r²SCAN gives Hf<sub>6</sub>PtSn in R-3 a density of 14.10 g/cm³ and a mean distance to the nearest neighbour of 2.759 Å.

r²SCAN predicts that CaVCrB<sub>6</sub> in Imm2 has a volume of 9.4 Å³/atom.

GGA-PBEsol predicts that YScTl<sub>2</sub>Te<sub>4</sub> in P2/m has a bulk modulus of 37 GPa.

SevenNet-0 (machine-learned potential) gives SrMnPb in P4/nmm (remark: not the ground state) a bulk modulus of 28 GPa.